DFT results

r2SCAN+rVV10 predicts that delafossite PtCoO2(0001) on trigonal ZrS2(0001) has a minimum distance across the interface d_min of 2.22 Å and an interface dipole potential step ΔV of -0.10 eV. r2SCAN+rVV10 gives cubic HfC(100) on rhombohedral Ga2O3(01-12) a minimum distance across the interface d_min of 2.21 Å and an interface dipole potential step ΔV of -0.42 eV. r2SCAN+rVV10 predicts that cubic Nb3Sn(110) on rhombohedral RbDyO2(10-14) has a minimum distance across the interface d_min of 2.05 Å and an interface dipole potential step ΔV of 3.30 eV. r2SCAN+rVV10 gives β′-TaRu(111) on tetragonal PbTiO3(100) a minimum distance across the interface d_min of 2.09 Å and an interface dipole potential step ΔV of -0.76 eV.